| compound | space group | system | method | remark | result |
|---|---|---|---|---|---|
| Co₅Al₇ | No. 38 | - | DFT (PBEsol) | - | volume per atom 12.5 Å³/atom |
| Pt₄Au₃ | No. 146 | - | hybrid DFT (HSE06) | - | density of states within about 0.2 eV of the Fermi energy 0.441 states/eV per atom |
| InGaNSb | No. 156 | - | DFT (r2SCAN) | - | theoretical band gap 0.00 eV |
| TiWS₂Se₂ | No. 164 | +1% (0001) biaxial strain | rVV10 | - | density of states within about 0.4 eV of the Fermi energy 0.320 states/eV per atom; strain energy 2.591 meV atom⁻¹; mean in-plane stress (negative in compression) 1.975 GPa |
| SrPd₂GaAl | No. 119 | - | DFT-LDA | - | volume per atom 19.1 Å³/atom |
| Nb₃W₆Ta₂Mo | No. 71 | at 4.5 GPa | hybrid DFT (HSE06) | - | volume per atom 16.2 Å³/atom |
| La₄Ni₃PdO₁₀ | No. 2 | - | DFT (PBEsol) | doubtful | ΔEf -2.23 eV atom⁻¹ |
| Cr₃Pd₇ | No. 12 | ferromagnetic order | OFR2 | - | magnetic moment 1.01 μB per atom |
| C₂Cl₁₆Si₆ | No. 2 | - | HSE06+D3 | - | volume per atom 26.2 Å³/atom |
| Co₂NiPd₃ | No. 156 | - | MGGAC | - | theoretical band gap 0.00 eV |
| Au₇Ni₂In₂ | No. 71 | - | DFT (PBEsol) | - | volume per atom 17.1 Å³/atom |
| Fe₂Co₂Pd₄As₃P | No. 42 | - | hybrid DFT (HSE06) | - | volume per atom 13.2 Å³/atom |
| Rb₂ZnCl₂Br₂ | No. 139 | - | optPBE-vdW | - | conduction-band effective mass 0.47 mₑ |
| GaBPAs | No. 160 | +1.2% (0001) biaxial strain | optB88-vdW | - | volume per atom 18.1 Å³/atom |
| Ca₄P₂ClI | No. 166 | - | DFT (PBEsol) | - | volume per atom 26.6 Å³/atom |
| anti-CdI2-type Ti₂O | - | - | RPA@r²SCAN | - | ΔEf -1.93 eV atom⁻¹ |